First-principles data

Compound; Space group; Functional; Remark; Result
ThCaBaO4; Pmc21; HSE; -; calculated E_g^dir 4.91 eV
BaTb2NiO5; Immm; HSE; 4f levels left out; calculated E_g^dir 3.76 eV
manganese monochloride (MnCl); P-3m1; r2SCAN+rVV10; -; calculated E_g^dir 1.10 eV
MoBe2ZnN4; Pmn21; HSE; -; calculated E_g^dir 3.59 eV
Ra2PtUO6; I4/m; HSE; -; calculated E_g^dir 2.29 eV
ZnSeO3; Pnma; HSE; -; calculated E_g^dir 5.39 eV
ReBi2O6Cl; P-3m1; r2SCAN+rVV10; -; calculated E_g^dir 2.26 eV
AlSiCN; P3m1; HSE; -; "calculated E_g^dir 1.49 eV; mass density 3.19 g/cm^3"
K2NaMoF6; Fm-3m; HSE; -; calculated E_g^dir 4.41 eV
Rb2NaAs7; P1; HSE; -; calculated E_g^dir 2.23 eV
ordered Hg0.8Cd0.2O; P1; HSE06+D3; -; "calculated E_g^dir 2.43 eV; mass density 10.66 g/cm^3; decomposition energy ΔE_d (compound minus competing phases) 12 meV/atom"
P3N3Br8; Cm; r2SCAN+rVV10; -; calculated E_g^dir 2.81 eV